DFT results

We ran r2SCAN on r2SCAN+rVV10 geometries on a C atom (in C4F5; bonded to 2 F and 2 C) of reacted hexafluorobutadiene (split into C5H3F5 (with CH3 from the slab, with no bond to the surface) and F (on Si)) on amorphous SiO2 with 4.1 Si-CH3 groups/nm² (adsorbate coverage of 0.69 per nm²) (remark: one small patch, and a learned potential made the glass; other products may be lower) and found that its ground-state QTAIM charge of C is 1.28 e, its Bader charge of C with the core hole (hole charge included) is 0.23 e and its ΔN_Bader of the adsorbate (core-hole state minus ground state, overestimates charge transfer) is 0.17.